Simulation summary

| Compound | Case | Functional | Remark | Result |
|---|---|---|---|---|
| the reaction CHCCHCHC* → CHCCH* + CHC* on Cu(111) | - | r2SCAN+rVV10//rev-vdW-DF2 | not checked against measurements | reaction energy (each species adsorbed separately) 0.82 eV |
| CH3N(CH3)CH2C(CH2)O* → CH3N(CH3)CHC(CH2)O* + H* step on the Ni-terminated δ-Ni2Si(100) slab (axes b < a < c) | - | optB88-vdW//rev-vdW-DF2 | not checked against measurements | reaction energy (each species adsorbed separately) 0.50 eV |
| dissociation of adsorbed RuCl2(CO)3 into adsorbed RuCl(CO)3 and Cl on Ru(0001) | - | optB88-vdW//rev-vdW-DF2 | this method puts whole depositions too far uphill | reaction energy (each species adsorbed separately) -0.80 eV |
| a-HfO2 with a surface OH coverage of 6.7 per nm² | reaction [C5H7O2]* + HfCp(NMe2)3 → NMe2* + [C5H7O2]Hf(C5H5)(NMe2)2* (HfCp(NMe2)3 = (cyclopentadienyl)tris(dimethylamido)hafnium) at a full inhibitor layer of acetylacetone (enol) (bound by Hacac + OH* → C5H7O2* + H2O; 3.3 per nm²), supercell area of 1.19 nm² | ωB97M-V//r2SCAN+rVV10 | not checked against measurements; one patch of a glass that a learned potential made | reaction energy (from the separated reactants to the adsorbed products) 0.25 eV |
| α-cristobalite SiO2(101) terminated by 4.9 non-geminal single silanol groups per nm² | reaction O-GaMe2* → O-Ga(CH2)* + CH4 (hydrogen transfer between ligands; following O-H* + GaMe3 → O-GaMe2* + CH4; the grafted Ga is bonded to one O and one OH of the surface), surface supercell of 1.63 nm² | RPBE//r2SCAN+rVV10 | not checked against measurements; other bonds change too | reaction energy (to the separated products) -0.60 eV; reaction energy (to the adsorbed products, before desorption) -0.51 eV; desorption energy of the gaseous product -0.09 eV |
| dissociation of adsorbed BHF into adsorbed BH and F on Ir(111) | - | RPBE//rev-vdW-DF2 | not checked against measurements | reaction energy (each species adsorbed separately) 0.56 eV |
| the reaction cyclo[C(CH2CH3)(SiI2)CHCHCHCH]* → cyclo[C(CH2CH3)(SiI)CHCHCHCH]* + I* on Si-terminated IrSi(011) (axes b < a < c) | - | optB88-vdW//rev-vdW-DF2 | not checked against measurements | reaction energy (each species adsorbed separately) -0.11 eV |
| scission of surface-bound CH3C(CH)NCHCHNC(CH)CH3 into surface-bound CH3C(CH)NCHCHN and CH3CCH on the Al/Ni termination of NiAl(110) | - | optB88-vdW//rev-vdW-DF2 | not checked against measurements | reaction energy (each species adsorbed separately) -0.18 eV |
| dissociation of adsorbed SiHF2 into adsorbed SiHF and F on Mo(110) | - | optB88-vdW//rev-vdW-DF2 | not checked against measurements | reaction energy (each species adsorbed separately) -0.10 eV |
| Cu2O(100) with 5.6 bridging OH/nm² (model of native copper oxide) | reaction O-H* + hexyne → O-(hexyne·H)* (hexyne = 3-hexyne), supercell area of 1.43 nm² | HSE06-D3(BJ)//r2SCAN+rVV10 | not checked against measurements | reaction energy (from the separated reactants to the adsorbed products) -1.50 eV |
| TaBr* → Ta* + Br* on Al-terminated Al3Ta(110) | - | r2SCAN+rVV10//rev-vdW-DF2 | this method puts whole depositions too far uphill | reaction energy (each species adsorbed separately) 0.97 eV |
| the reaction Co(tmeda)Cl2* + Al* → Co(tmeda)Cl* + AlCl* on Al/Co-terminated CoAl(110) | tmeda: tetramethylethylenediamine | RPBE//rev-vdW-DF2 | this method puts whole depositions too far uphill; may include the slab's own magnetism | reaction energy (each species adsorbed separately) -1.77 eV |
| the reaction Co(Me-amd)* + H* → Co* + HMe-amd* on Co/Si-terminated CoSi(100) | HMe-amd: N,N'-dimethylacetamidine, Me-amd: N,N'-dimethylacetamidinate | r2SCAN+rVV10//rev-vdW-DF2 | this method puts whole depositions too far uphill; the energy of spin polarization is rev-vdW-DF2's; the slab's lower magnetic state isn't used | reaction energy (each species adsorbed separately) 0.92 eV |
| β-Si3N4(0001) with surface group densities of 6.0 nm⁻² for NH2 and 6.0 nm⁻² for NH | etch step (*N)2SnF2 + H2O(g) → (*N)SnF2(OH) + *NH (H2O breaking the Sn-N back bond; once the site has reacted with 1 HF; Sn in place of the reacting Si atom; the site also has a dative bond to *NH2), in-plane cell area of 1.50 nm² | r2SCAN+rVV10 | not checked against measurements; other bonds change too | reaction energy (from the separated reactants to the product, at the best site found) -0.73 eV |
| CNC(CH3)(O)NC* → CH3C(O)NC* + CN* on Ni(111) | - | optB88-vdW//rev-vdW-DF2 | not checked against measurements | reaction energy (each species adsorbed separately) -0.74 eV |
| GaN(0001) fully covered by OH and H2O in a 3:1 ratio, one per top Ga site | reaction OH* + BuSH → SBu* + H2O (BuSH = butanethiol), supercell area of 1.05 nm² | ωB97M-V//r2SCAN+rVV10 | not checked against measurements; other bonds change too; the polar slab has an unscreened field; the slab has a lower form | reaction energy (from the separated reactants to the adsorbed products) -0.50 eV; reaction energy (from the separated reactants to the separated products) -0.04 eV; desorption energy of the gaseous product 0.46 eV |